The reaction PH3(g) + H* → PH2* + H2(g) (exchange with a surface group; the two bonds swap partners) at a surface Si atom that is rebonded to a step on H/Si(001)-(2×1) with rebonded SB-type steps (4.73 nm² supercell) was studied in transition-state theory on ωB97M-V//r2SCAN+rVV10 with a CCSD(T) cluster correction (remark: not checked against measurements), where its base-10 logarithm of the per-site rate (s⁻¹, per free site) of barrier crossing from the gas at 1 Torr and 400 °C equals -14.2, its base-10 logarithm of the per-site rate (s⁻¹, per free site) of barrier crossing from the gas at 1 Torr and 600 °C equals -10.2, its base-10 logarithm of the per-site rate (s⁻¹, per free site) of barrier crossing from the gas at 1 Torr and 800 °C equals -7.6, its base-10 logarithm of the per-site rate (s⁻¹, per free site) of barrier crossing from the gas at 1 Torr and 1000 °C equals -5.8, its common logarithm of the rate constant in s⁻¹ for the adsorbed reactant to cross the barrier at 400 °C equals -6.8 and its common logarithm of the rate constant in s⁻¹ for the adsorbed reactant to cross the barrier at 600 °C equals -2.5. Within transition-state theory on rev-vdW-DF2//r2SCAN+rVV10, the reaction O-AlEt2* + NH3 → O-AlEt(NH2)* + C2H6 (co-reactant's ligand exchange; following O-H* + AlEt3 → O-AlEt2* + C2H6; the grafted Al is bonded to one O and one OH of the surface) on α-cristobalite SiO2(101) surface with a single-silanol density of 4.9 nm⁻² (1.63 nm² supercell) (remark: r2SCAN+rVV10 missed its lab check on barriers) is found to have a base-10 logarithm of the per-site rate (s⁻¹, per free site) of barrier crossing from the gas at 1 Torr and 200 °C of 4.5, a base-10 logarithm of the per-site rate (s⁻¹, per free site) of barrier crossing from the gas at 1 Torr and 300 °C of 4.1, a base-10 logarithm of the per-site rate (s⁻¹, per free site) of barrier crossing from the gas at 1 Torr and 400 °C of 3.8, a common logarithm of the rate constant in s⁻¹ for the adsorbed reactant to cross the barrier at 100 °C of 3.7, a common logarithm of the rate constant in s⁻¹ for the adsorbed reactant to cross the barrier at 200 °C of 5.6 and a common logarithm of the rate constant in s⁻¹ for the adsorbed reactant to cross the barrier at 300 °C of 6.8.